Simulation summary

At the HSE06 level, near-interface C_O plus F in an a-Al2O3/a-InGaZnO4 stack (2.8 Å into the amorphous InGaZnO4 from interface 1) (remark: one site in one model; includes a wider rearrangement of the stack; an unsure charge correction; not checked against measurements) shows a binding energy (positive if bound) relative to interstitial F 6.3 Å into the amorphous InGaZnO4 (Fermi level at the VBM of amorphous InGaZnO4) of -0.01 eV, a binding energy (positive if bound) relative to interstitial F 6.3 Å into the amorphous InGaZnO4 (Fermi level at mid-gap of amorphous InGaZnO4) of 1.43 eV and a binding energy (positive if bound) relative to interstitial F 6.3 Å into the amorphous InGaZnO4 (Fermi level at the CBM of amorphous InGaZnO4) of 1.56 eV.